DFT results

| formula | system | method | remark | result |
|---|---|---|---|---|
| bare Ru(0001) slab | reaction TiCl4 → TiCl3* + Cl* at a full inhibitor layer of (dimethylamino)trimethylsilane (bound by SiMe3(NMe2) → SiC5H14N* + ½ H2; 1.9 per nm²), less one molecule per cell,, 1.57 nm² cell | rev-vdW-DF2//r²SCAN+rVV10 | not checked against measurements | ΔE_rxn (separated reactants → adsorbed products) -2.67 eV |
| bare monoclinic HfO2(-111) | etch step HF(g) → F (on 1 Hf) + H (on 1 O) (HF splitting its H-F bond, starting over Hf and O), 1.31 nm² cell | RPBE//r²SCAN+rVV10 | not checked against measurements | reactant adsorption energy before reaction (negative means binding) 0.10 eV; reaction energy referenced to the separated reactants -1.48 eV |
| a-SiO2 terminated by OH at an areal density of 4.1 nm⁻² | band of the antisymmetric deformation of CH3 bonded to O (4 modes per cell) at the reacting site after the step O-H* + SiPh(OMe)3 → O-SiPh(OMe)2* + MeOH, 1.5 nm² cell | DFT-PBEsol | not checked against measurements; one small patch, and a learned potential made the glass; the product may have lower forms; rough, from few k-points | infrared intensity per cell, sum of the two in-plane polarizations 20 km/mol |
| amorphous InGaZnO4 of low density (5.24 g/cm³) | H atom (of a hydroxyl; nearest O at 0.968 and 2.02 Å; its O has Ga at 1.87 Å (which has 4 O), Zn at 2.01 Å (5 O)) at interstitial H (charge -1; as a hydroxyl; nearest metals Ga at 2.4 Å, Zn at 2.5 Å, Ga at 2.6 Å, Zn at 2.6 Å and Zn at 3.0 Å) | LAK on r²SCAN geometries | such values missed their lab check, which had only other elements; a learned potential made the glass; metals trap two of the electrons, and in HSE06 such forms are almost never as stable as charge +1; includes a lasting rearrangement of the glass | quadrupolar coupling C_Q(²H) 0.280 MHz; EFG tensor asymmetry 0.07 |
| otherwise H-covered Si(001)-2×1 | band of the rock of SbH2 bonded to Ge (one mode per cell) at the reacting site after the step SbH3(g) → SbH2* + H* (at the two atoms of one dimer (bare Ge and bare Ge)), 2.4 nm² cell | rev-vdW-DF2 | not checked against measurements; the product may have lower forms | IR band intensity per simulation cell (electric field along the surface normal) 1.1 km/mol |
| gas-phase reaction Ru(Me-amd)2(CO)2 → RuH(Me-amd)(CO)2 + CH3NC(CH3)NCH2 | Me-amd: N,N'-dimethylacetamidinate | rev-vdW-DF2//PBE0-D3(BJ) | the same calculation in ωB97M-V missed its lab check on main-group barriers; the saddle lies below the separated products; a bond opens before this saddle, over an unknown barrier | one-step enthalpy of activation, 298 K 113.4 kJ/mol |
| the gas-phase dissociative ionization e⁻ + ZrF4(C2H4) → ZrF3(C2H4) + F⁺ + 2 e⁻ | - | r²SCAN-D4//ωB97X-D3(BJ) | not checked against measurements | thermochemical onset at 0 K 23.37 eV |
| SiFI3 adsorbed on Si-terminated NbSi2(10-12) | - | optB88-vdW//rev-vdW-DF2 | the same calculation in rev-vdW-DF2 missed its lab check | binding energy to the surface (negative if bound) -0.82 eV; E_form using HF, SiH4, HI and H2 gases as references -4.09 eV |
| gas-phase dissociative ionization e⁻ + Mo(Me-amd)2 → Mo(Me-amd) + Me-amd⁺ (rearranged) + 2 e⁻ | Me-amd: N,N'-dimethylacetamidinato | PBE0-D3(BJ)//ωB97X-D3(BJ) | not checked against measurements | thermochemical onset at 0 K 12.93 eV |
| regular Si-Si bond with added S near the interface of nitrided SiO2 on Si(001) | 1.2 Å into the Si from interface 1 | DFT-HSE06 | one site in one model; not checked against measurements | binding energy of S relative to a free S atom (positive if bound), charge state 0 before and after binding 3.20 eV; BE relative to gas-phase atomic S (EF − EV = 0 in Si, positive = favorable binding) 3.20 eV; E_bind (isolated S atom reference, EF = EV + Eg/2 of Si, > 0 if bound) 3.20 eV; S binding energy with respect to the isolated atom, Fermi energy at the conduction-band edge of Si (positive if binding is favourable) 3.20 eV |
| interstitial Ca in amorphous SiO2 | charge +2, mean over cells' lowest sites | DFT-r2SCAN | a learned potential made the glass | Bader effective charge of Ca, positive for electron loss 1.72 e; net magnetic moment (spin) 0 Bohr magnetons |
| 3C-SiC:As (F-43m, 1.56% of C sites, [As] = 7.6×10²⁰ cm⁻³) | periodic array of neutral dopants, at the undoped r2SCAN lattice, no spin-orbit coupling | DFT-r2SCAN | the same calculation in HSE06 missed its lab check; the Fermi level is uncertain | Fermi energy measured from the top of the valence band 2.028 eV |
| gas-phase dissociative electron attachment e⁻ + Mo(NtBu)2(OH)2 → Mo(NtBu)2(OH) + OH⁻ | - | B2GP-PLYP-D3(BJ)//ωB97X-D3(BJ) | not checked against measurements | thermochemical onset at 0 K 2.84 eV |
| O on N's site in a stack of orthorhombic Hf0.5Zr0.5O2 between TiN(111) electrodes with 5.6 more O per nm² | 3.5 Å inside the electrode from interface 1, at a site bonded to 6 Ti, 6.3×10¹³ per cm² | LAK | one site in one model; not checked against measurements | formation energy with EF at the electrode Fermi level, relative to O2 and N2 molecules -1.92 eV |
| ordinary Hf–O bond in the vicinity of the interface of amorphous HfO2 on amorphous InGaZn4O7 | 0.9 Å into the amorphous HfO2 from interface 1, total charge 0, reaction: Hf-O + H2 → Hf-H + H-O | HISS | one path at one site in one model; an end point may not be fully relaxed; not checked against measurements | EFS relative to neutral site + H2(g) 1.67 eV |
| reaction Mo((CH3)3CN)2* → Mo(CH3C(CH2)(CH3)N)((CH3)3CN)* + H* on Mo(321) | - | harmonic transition-state theory on rev-vdW-DF2 | this method missed its lab check on barriers | log10 of the forward rate coefficient in s⁻¹ at 200 °C 8.9; log10 of the forward rate coefficient in s⁻¹ at 300 °C 9.6; log10 of the forward rate coefficient in s⁻¹ at 400 °C 10.1; 300 °C reverse rate constant per site at unit coverages, log10(k/s⁻¹) -0.2 |